Simulation summary

Compound & Case & Functional & Remark & Harmonic wavenumber [cm-1] \\
\hline
α-cristobalite SiO₂(101) surface with 4.9 single silanol groups per nm² & band of the antisymmetric Mo-Cl stretch of Cl bonded to Mo (one mode per cell) at the reacting site after the step O-H* + MoCl5 → O-MoCl4* + HCl, 1.6 nm² surface cell & rev-vdW-DF2 & such values missed their lab check in r2SCAN+rVV10; the product may have lower forms; less sure, as it couples to atoms that were held & 422 \\